First-principles data

According to DFT-r2SCAN, an O atom (bonded to 2 In and 1 Zn; 3.00 Å from the defect) at an O vacancy holding one H (charge -1; as H on metal; the missing O was bonded to 2 In and 1 Ga; nearest metals Ga at 1.7 Å, In at 1.9 Å, Ga at 3.3 Å, Zn at 3.6 Å and In at 3.7 Å) in InGaZnO4 (amorphous, low density, 4.75 g/cm³) (remark: not checked against measurements; a learned potential made the glass; it may ionize in a larger cell; metals trap two of the electrons, and in HSE06 such forms are almost never as stable as charge +1; without the cell's charged background, about 0.2 eV higher per unit of positive charge; with the core hole its sign may differ) has an O 1s XPS binding energy shift (initial-state approximation) referenced to the mean of all O sites in the defect-free film of 0.30 eV and an O 1s binding energy shift in the initial-state approximation, relative to the same atom without the defect of -0.03 eV.